DFT results

At the ωB97M-V/SMD//B3LYP-D4 with no outer waters level, aqueous [FeF(OH)(H2O)4] (octahedral, quintet) shows a highest occupied molecular orbital (HOMO) energy of -7.903 eV, an ε_LUMO (orbital may be diffuse) of 0.556 eV, a continuum-model energy of solvation of -182.9 kJ/mol and a total dipole μ_tot of 5.26 D.
According to ωB97M-V/SMD//B3LYP-D4 with no outer waters, [Sb(H₂PO₄)(OH)₂(H₂O)₂] in water (roughly square pyramidal, singlet, ligand bound by 1 phosphoryl O, protonated at phosphoryl O ×2; ligand, in any protonation state: phosphate) has a highest occupied molecular orbital (HOMO) energy of -10.172 eV, an ε_LUMO (orbital may be diffuse) of 0.688 eV, a continuum-model energy of solvation of -233.8 kJ/mol and a total dipole μ_tot of 23.83 D.
According to ωB97M-V/SMD//B3LYP-D4 with no outer waters, aqueous [Co(SO4)(OH)(H2O)4]⁻ (octahedral, quartet, ligand bound by 1 sulfuryl O; ligand, in any protonation state: sulfate) has a highest occupied molecular orbital (HOMO) energy of -9.154 eV, an ε_LUMO (orbital may be diffuse) of 0.662 eV, a continuum-model energy of solvation of -394.6 kJ/mol and a μ about the COM of 10.42 D.
According to ωB97M-V/SMD//B3LYP-D4 with no outer waters, [Co(C₂H₅O₇P₂)(H₂O)₄]⁻ in aqueous solution (octahedral, quartet, ligand bound by 2 phosphoryl O, protonated at alcohol O and phosphoryl O; ligand, in any protonation state: 1-hydroxyethane-1,1-diphosphonate) has a highest occupied molecular orbital (HOMO) energy of -9.268 eV, an ε_LUMO (orbital may be diffuse) of 0.642 eV, a continuum-model energy of solvation of -451.7 kJ/mol and a μ about the COM of 21.91 D.
According to ωB97M-V/SMD//B3LYP-D4 with no outer waters, aqueous [Au(SO4)(H2O)]⁻ (linear, singlet, ligand bound by 1 sulfuryl O; ligand, in any protonation state: sulfate) has a highest occupied molecular orbital (HOMO) energy of -9.464 eV, an ε_LUMO (orbital may be diffuse) of 0.613 eV, a continuum-model energy of solvation of -433.1 kJ/mol and a μ about the COM of 25.00 D.
At the ωB97M-V/SMD//B3LYP-D4 with no outer waters level, [VO₂(C₃H₂O₄)(H₂O)]⁻ in aqueous solution (distorted trigonal bipyramidal, singlet, ligand bound by 2 carboxyl O; ligand, in any protonation state: malonate) shows a highest occupied molecular orbital (HOMO) energy of -10.147 eV, an ε_LUMO (orbital may be diffuse) of -0.055 eV, a continuum-model energy of solvation of -291.4 kJ/mol and a μ about the COM of 8.82 D.
According to ωB97M-V/SMD//B3LYP-D4 with no outer waters, [ZnCl(OH)(H₂O)₂] in water (distorted tetrahedral, singlet) has a highest occupied molecular orbital (HOMO) energy of -10.181 eV, an ε_LUMO (orbital may be diffuse) of 0.670 eV, a continuum-model energy of solvation of -151.3 kJ/mol and a total dipole μ_tot of 11.22 D.
According to ωB97M-V/SMD//B3LYP-D4 with no outer waters, the [La(C₃H₂O₄)(H₂O)₈]⁺ cation in water (capped square antiprismatic, singlet, ligand bound by 1 carboxyl O; ligand, in any protonation state: malonate) has a highest occupied molecular orbital (HOMO) energy of -9.681 eV, an ε_LUMO (orbital may be diffuse) of 0.322 eV, a continuum-model energy of solvation of -647.8 kJ/mol and a μ about the COM of 33.42 D.
At the ωB97M-V/SMD//B3LYP-D4 with no outer waters level, the aqueous species Ru(H₂PO₄)(H₂O)₅²⁺ (octahedral, doublet, ligand bound by 1 phosphoryl O, protonated at phosphoryl O ×2; ligand, in any protonation state: phosphate) shows a highest occupied molecular orbital (HOMO) energy of -10.202 eV, an ε_LUMO (orbital may be diffuse) of -1.520 eV, a continuum-model energy of solvation of -964.9 kJ/mol and a μ about the COM of 14.94 D.
At the ωB97M-V/SMD//B3LYP-D4 with no outer waters level, the [Co(OH)₂(H₂O)₄]⁺ cation in water (octahedrally coordinated, singlet spin state) shows a highest occupied molecular orbital (HOMO) energy of -10.299 eV, an ε_LUMO (orbital may be diffuse) of 0.057 eV, a continuum-model energy of solvation of -339.8 kJ/mol and a μ about the COM of 2.47 D.
According to ωB97M-V/SMD//B3LYP-D4 with no outer waters, [Sb(C₃H₂O₄)(OH)₂(H₂O)]⁻ in aqueous solution (seesaw, singlet, ligand bound by 1 carboxyl O; ligand, in any protonation state: malonate) has a highest occupied molecular orbital (HOMO) energy of -9.596 eV, an ε_LUMO (orbital may be diffuse) of 0.864 eV, a continuum-model energy of solvation of -312.5 kJ/mol and a μ about the COM of 17.53 D.
At the ωB97M-V/SMD//B3LYP-D4 with no outer waters level, C₂H₇NO in aqueous solution (singlet, protonated at alcohol O; ligand, in any protonation state: ethanolamine) shows a highest occupied molecular orbital (HOMO) energy of -9.259 eV, an ε_LUMO (orbital may be diffuse) of 1.244 eV, a continuum-model energy of solvation of -39.8 kJ/mol and a total dipole μ_tot of 1.69 D.
At the ωB97M-V/SMD//B3LYP-D4 with no outer waters level, aqueous [NiF2(OH)(H2O)3]⁻ (distorted octahedral, triplet) shows a highest occupied molecular orbital (HOMO) energy of -9.401 eV, an ε_LUMO (orbital may be diffuse) of 0.800 eV, a continuum-model energy of solvation of -334.8 kJ/mol and a μ about the COM of 6.00 D.
According to ωB97M-V/SMD//B3LYP-D4 with no outer waters, aqueous [Ta(C4H4O5)(OH)3(H2O)] (distorted octahedral, singlet, ligand bound by 1 alcohol O and 1 carboxyl O, protonated at carboxyl O; ligand, in any protonation state: L-malate) has a highest occupied molecular orbital (HOMO) energy of -10.113 eV, an ε_LUMO (orbital may be diffuse) of 0.661 eV, a continuum-model energy of solvation of -171.3 kJ/mol and a total dipole μ_tot of 10.92 D.
At the ωB97M-V/SMD//B3LYP-D4 with no outer waters level, [Cd(C₆H₅O₇)(H₂O)₅]⁻ in aqueous solution (capped trigonal prismatic, singlet, ligand bound by 1 alcohol OH and 1 carboxyl O, protonated at coordinated alcohol O; ligand, in any protonation state: citrate) shows a highest occupied molecular orbital (HOMO) energy of -9.525 eV, an ε_LUMO (orbital may be diffuse) of 0.532 eV, a continuum-model energy of solvation of -481.1 kJ/mol and a μ about the COM of 24.45 D.
According to ωB97M-V/SMD//B3LYP-D4 with no outer waters, the aqueous [CeF(H₂O)₇]³⁺ ion (SAP geometry, singlet spin state) has a highest occupied molecular orbital (HOMO) energy of -12.682 eV, an ε_LUMO (orbital may be diffuse) of -3.069 eV, a continuum-model energy of solvation of -1959.4 kJ/mol and a μ about the COM of 14.67 D.
According to ωB97M-V/SMD//B3LYP-D4 with no outer waters, the aqueous species Cu(C₃H₄N₂)(H₂O)₅²⁺ (octahedral, doublet, ligand bound by 1 ring N, protonated at ring N; ligand, in any protonation state: pyrazole) has a highest occupied molecular orbital (HOMO) energy of -9.970 eV, an ε_LUMO (orbital may be diffuse) of -0.981 eV, a continuum-model energy of solvation of -839.1 kJ/mol and a μ about the COM of 9.96 D.
At the ωB97M-V/SMD//B3LYP-D4 with no outer waters level, the [Ni(C₆H₄N₃)(H₂O)₅]⁺ cation in water (octahedral, triplet, ligand bound by 1 ring N; ligand, in any protonation state: benzotriazole) shows a highest occupied molecular orbital (HOMO) energy of -8.519 eV, an ε_LUMO (orbital may be diffuse) of 0.510 eV, a continuum-model energy of solvation of -366.9 kJ/mol and a μ about the COM of 17.02 D.
At the ωB97M-V/SMD//B3LYP-D4 with no outer waters level, aqueous [Ru(C2H8N2)(H2O)4]²⁺ (octahedral, singlet, ligand bound by 2 amine N; ligand, in any protonation state: ethylenediamine) shows a highest occupied molecular orbital (HOMO) energy of -8.052 eV, an ε_LUMO (orbital may be diffuse) of 0.451 eV, a continuum-model energy of solvation of -840.2 kJ/mol and a μ about the COM of 2.24 D.
At the ωB97M-V/SMD//B3LYP-D4 with no outer waters level, the [Ce(OH)₃(H₂O)₄]⁺ cation in water (heptacoordinate PBP geometry, S = 0) shows a highest occupied molecular orbital (HOMO) energy of -10.694 eV, an ε_LUMO (orbital may be diffuse) of -0.701 eV, a continuum-model energy of solvation of -423.0 kJ/mol and a μ about the COM of 11.81 D.
According to ωB97M-V/SMD//B3LYP-D4 with no outer waters, [GeCl₄(OH)(H₂O)]⁻ in aqueous solution (octahedrally coordinated, singlet spin state) has a highest occupied molecular orbital (HOMO) energy of -9.898 eV, an ε_LUMO (orbital may be diffuse) of -0.025 eV, a continuum-model energy of solvation of -234.2 kJ/mol and a μ about the COM of 6.53 D.
According to ωB97M-V/SMD//B3LYP-D4 with no outer waters, aqueous [TaOF5]²⁻ (octahedral, singlet) has a highest occupied molecular orbital (HOMO) energy of -10.550 eV, an ε_LUMO (orbital may be diffuse) of 1.097 eV, a continuum-model energy of solvation of -840.8 kJ/mol and a μ about the COM of 0.49 D.
At the ωB97M-V/SMD//B3LYP-D4 with no outer waters level, aqueous [Fe(CN)2(H2O)4]⁺ (octahedral, sextet, ligand bound by 2 C; ligand, in any protonation state: cyanide) shows a highest occupied molecular orbital (HOMO) energy of -10.921 eV, an ε_LUMO (orbital may be diffuse) of -2.250 eV, a continuum-model energy of solvation of -450.0 kJ/mol and a μ about the COM of 18.59 D.
According to ωB97M-V/SMD//B3LYP-D4 with no outer waters, [Ti(C₆H₅O₇)(OH)₃]²⁻ in aqueous solution (distorted octahedral, singlet, ligand bound by 1 alcohol O and 2 carboxyl O, protonated at carboxyl O; ligand, in any protonation state: citrate) has a highest occupied molecular orbital (HOMO) energy of -9.484 eV, an ε_LUMO (orbital may be diffuse) of 0.827 eV, a continuum-model energy of solvation of -745.1 kJ/mol and a μ about the COM of 6.92 D.
According to ωB97M-V/SMD//B3LYP-D4 with no outer waters, [Au(SO₃)(H₂O)]⁻ in aqueous solution (linear, singlet, ligand bound by 1 S; ligand, in any protonation state: sulfite) has a highest occupied molecular orbital (HOMO) energy of -8.657 eV, an ε_LUMO (orbital may be diffuse) of 0.705 eV, a continuum-model energy of solvation of -402.9 kJ/mol and a μ about the COM of 21.91 D.
According to ωB97M-V/SMD//B3LYP-D4 with no outer waters, aqueous C3H6NO2⁻ (singlet; ligand, in any protonation state: β-alaninate) has a highest occupied molecular orbital (HOMO) energy of -9.236 eV, an ε_LUMO (orbital may be diffuse) of 1.227 eV, a continuum-model energy of solvation of -305.6 kJ/mol and a μ about the COM of 9.16 D.
According to ωB97M-V/SMD//B3LYP-D4 with no outer waters, [SeO₂(OH)]⁻ in aqueous solution (trigonal-pyramidal shape, multiplicity 1) has a highest occupied molecular orbital (HOMO) energy of -9.383 eV, an ε_LUMO (orbital may be diffuse) of 1.076 eV, a continuum-model energy of solvation of -318.4 kJ/mol and a μ about the COM of 7.21 D.
According to ωB97M-V/SMD//B3LYP-D4 with no outer waters, [GeF(OH)₄]⁻ in aqueous solution (trigonal-bipyramidal geometry, singlet state) has a highest occupied molecular orbital (HOMO) energy of -10.603 eV, an ε_LUMO (orbital may be diffuse) of 0.686 eV, a continuum-model energy of solvation of -304.4 kJ/mol and a μ about the COM of 7.43 D.
At the ωB97M-V/SMD//B3LYP-D4 with no outer waters level, the [Sb(OH)₂(H₂O)₂]⁺ cation in water (seesaw, S = 0) shows a highest occupied molecular orbital (HOMO) energy of -10.579 eV, an ε_LUMO (orbital may be diffuse) of 0.664 eV, a continuum-model energy of solvation of -344.0 kJ/mol and a μ about the COM of 2.97 D.
According to ωB97M-V/SMD//B3LYP-D4 with no outer waters, the aqueous species Ni(C₂H₃N₃)(H₂O)₅²⁺ (octahedral, triplet, ligand bound by 1 ring N, protonated at ring N; ligand, in any protonation state: 1,2,3-triazole) (remark: a structure keeps a stray imaginary mode) has a highest occupied molecular orbital (HOMO) energy of -10.389 eV, an ε_LUMO (orbital may be diffuse) of 0.445 eV, a continuum-model energy of solvation of -821.9 kJ/mol and a μ about the COM of 3.75 D.
At the ωB97M-V/SMD//B3LYP-D4 with no outer waters level, [Zr(NCS)(OH)₃(H₂O)₂] in water (distorted octahedral, singlet, ligand bound by 1 N; ligand, in any protonation state: thiocyanate) shows a highest occupied molecular orbital (HOMO) energy of -8.899 eV, an ε_LUMO (orbital may be diffuse) of 0.521 eV, a continuum-model energy of solvation of -173.0 kJ/mol and a total dipole μ_tot of 14.63 D.
At the ωB97M-V/SMD//B3LYP-D4 with no outer waters level, [Cu(C₆H₅O₇)(H₂O)]²⁻ in aqueous solution (roughly tetrahedral, singlet, ligand bound by 1 alcohol OH and 2 carboxyl O, protonated at coordinated alcohol O; ligand, in any protonation state: citrate) shows a highest occupied molecular orbital (HOMO) energy of -7.965 eV, an ε_LUMO (orbital may be diffuse) of 0.705 eV, a continuum-model energy of solvation of -863.0 kJ/mol and a μ about the COM of 17.41 D.